Task: estimate the HSE06 result for BiPS4 (Ibca) (on the r2SCAN+rVV10 structure).
Answer: calculated band gap 2.29 eV

Q: What does HSE06 give for inverse spinel magnesium ferrite (Imma, no. 74) (remark: in the model cell's axes, which needn't be the real crystal's)?
A: The elastic constant C11 is 316 GPa, the elastic constant C12 is 104 GPa, the elastic constant C13 is 139 GPa, the elastic constant C33 is 274 GPa, the elastic constant C44 is 104 GPa and the elastic constant C66 is 64.7 GPa.